Simulation summary

- h-boron nitride (space group P63/mmc), complex formed by a C substitutional on B and a C substitutional on N, at the measured lattice, charge -1, spin 1/2, about C2v symmetry, nucleus: B with 3 N at 1.44 to 1.46 Å, 2.49 Å from the atom with the most spin, mean of 2 alike: HSE (remark: in a test radical the isotropic part was over 25% off the all-electron value) smallest-magnitude ¹¹B A-tensor principal component 0.10 MHz, intermediate-magnitude principal value of the ¹¹B hyperfine tensor 1.41 MHz, largest-magnitude principal value of the ¹¹B hyperfine tensor 6.06 MHz, core contribution to A_iso(¹¹B) -3.16 MHz